DFT results

r²SCAN run on monoclinic Se2S (C2, no. 5) finished: mean atomic volume = 28.6 Å^3/atom
r2SCAN+rVV10 run on tetragonal (SF3)(BF4) (I-42m, no. 121), (100) surface finished: γ_surf = 0.06 J/m²
HSE06 run on tetragonal MgCdS2 (I-42d, no. 122) finished: mean atomic volume = 24.0 Å^3/atom
r²SCAN run on monoclinic SrCu2As2 (C2/m, no. 12), spin-paired calculation finished: ΔHf = -0.61 eV/atom
r2SCANh run on triclinic HgTi2O5 (P-1, no. 2) finished: calculated E_gap = 4.43 eV
AMSET without the carriers' screening of phonons (r2SCAN's bands fitted to HSE06's, with spin-orbit coupling) run on CsGa5Te8 (I-4m2), temperature: 600, bands: hse06, carriers: holes, doping: 19 finished: AMSET hole drift mobility at T = 600 K = 6 cm²/(V s), second-best-axis μp at 600 K computed with AMSET = 6 cm²/(V s), relative contribution of polar optical phonons to hole scattering in the pure crystal at 600 K = 93 %, hole POP scattering rate at 600 K (undoped crystal) = 209.3 per ps, hole mobility at p = 10¹⁹ cm⁻³ and 600 K (AMSET) = 6 cm²/(V s), AMSET electrical conductivity at 600 K for a hole concentration of 10¹⁹ cm⁻³ = 9 S/cm
r²SCAN run on trigonal ZrGe2O6 (P-31m, no. 162), temperature: 300 finished: lattice contribution to the c-axis thermal conductivity at room temperature from Boltzmann transport theory at the r2SCAN level = 15.90 W m⁻¹ K⁻¹
r2SCAN with the coupling to phonons run on monoclinic BaLaN4 (C2, no. 5) finished: linear specific heat coefficient γel (r2SCAN, incl. any SOC correction) = 11.63 mJ/(mol K²)
r²SCAN run on monoclinic PtZn4 (Cm, no. 8) finished: net magnetization = 0.00 μB/atom
r²SCAN run on cubic CsAu (100) surface (Fm-3m, no. 225) finished: γ_surf = 0.10 J/m²
r²SCAN run on trigonal SrCa3Al3Si5 (P3m1, no. 156) finished: ΔHf = -0.42 eV/atom
r²SCAN run on monoclinic ZrW2N4 (001) surface (Cc, no. 9) (remark: may be polar) finished: γ_surf = 2.67 J/m²
r²SCAN run on tetragonal RuP4 (210) surface (P4_12_12, no. 92) finished: γ_surf = 1.36 J/m²
r²SCAN run on ThCr2Si2-type ScCo2Si2 finished: calculated density = 5.43 g/cm^3, decomposition energy (negative if stable) = -58 meV per atom, cohesive energy per atom = 5.28 eV/atom, electronic density of states at the Fermi level N(EF) = 0.42 per eV per atom
Boltzmann equation in the hybrid HSE06 run on tetragonal Zn4H2SCl4 (I-4, no. 82), temperature: 300 finished: HSE06 lattice thermal conductivity κ_lat at room temperature, averaged over x, y and z = 0.64 W m⁻¹ K⁻¹, smallest principal value of the HSE06 BTE lattice thermal conductivity tensor at room temperature = 0.40 W m⁻¹ K⁻¹, HSE06 Boltzmann-transport lattice thermal conductivity anisotropy (highest/lowest direction) at room temperature = 1.95, HSE06 mean relative line width of the phonon modes at room temperature from the Peierls-Boltzmann equation = 6.73 %, fractional contribution of the wave-like channel to κph at room temperature (BTE, HSE06 force constants) = 28.21 %
r²SCAN run on trigonal TaBe2C2 (P-3m1, no. 164) finished: mean atomic volume = 8.6 Å^3/atom
r²SCAN run on cubic CaLu3CO3 (I4_132, no. 214) finished: mean atomic volume = 13.6 Å^3/atom
r2SCAN+rVV10 run on rhombohedral HgBSe (R-3m, no. 166) finished: ΔHf = -0.11 eV/atom
r2SCAN+rVV10 run on BeSi2CN2 (I-4m2) finished: ΔHf = -1.03 eV/atom
r²SCAN run on Ruddlesden-Popper Ca3Ti2O7 finished: optical dielectric constant calculated with r2SCAN = 4.87
r2SCAN, from the Fermi surface run on hexagonal Cu3Sn (P6_3/mmc, no. 194) finished: ⟨ωp⟩ = 7.10 eV
r²SCAN run on tetragonal InSnSbO6 (201) surface (P4_2nm, no. 102) (remark: may be polar) finished: γ_surf = 1.62 J/m²
Meep, on r2SCAN with the gap of HSE06 run on BeTa4Se8 (F-43m) finished: image contrast of the mask's dense lines = 96.2 %, mask's best-focus shift between two pitches = 4.8 nm
PBEsol, with independent particles run on Hf2TiPt2AuZn3 (Cmcm), gap: HSE06 finished: film thickness required to reach an optical density of 3 at 193 nm = 45 nm, n (film, λ = 193 nm) = 1.79, k_film(193 nm) = 2.37
r²SCAN run on tetragonal ZrZnGa4Al10 (P4/mmm, no. 123) finished: mean atomic volume = 16.2 Å^3/atom
r2SCAN, intrinsic part, bands filled at 300 K run on rhombohedral PtAlO2 (R-3m, no. 166) finished: collinear spin Hall conductivity from r2SCAN with spins parallel to the spin current = 530 ħ/e S/cm, spin Hall conductivity σSH from the r2SCAN meta-GGA = 354 ħ/e S/cm
HSE06 run on GaAl4As5 (I-4) finished: calculated direct gap Eg^dir = 2.54 eV, calculated band gap in the presence of spin-orbit coupling = 1.98 eV, calculated density = 4.00 g/cm^3, decomposition energy (negative if stable) = 2 meV per atom
Kwant, on bands from HSE06 with spin-orbit coupling run on orthorhombic InGaAsP (I2_12_12_1, no. 24), donors: 5, acceptors: 5, bias: 0.3 finished: J_tunnel at 0.3 V reverse bias = 5 log₁₀ of A/cm², zero-bias tunnelling resistance-area product R0A = -5 log₁₀ of Ω cm², peak forward tunneling current density = 3.6 log₁₀ of A/cm²
r²SCAN run on monoclinic GeIrSe (P2_1/c, no. 14) finished: optical dielectric constant calculated with r2SCAN = 16.12
r2SCAN+rVV10 run on LiMoOsIr (F-43m) finished: modulus of rigidity (G) = 120 GPa, Young's modulus E = 313 GPa
r²SCAN run on orthorhombic ReTcB4 (Pmm2, no. 25) finished: ΔHf = -0.40 eV/atom
r²SCAN run on W5ReC6 (P-62m) finished: ΔHf = -0.15 eV/atom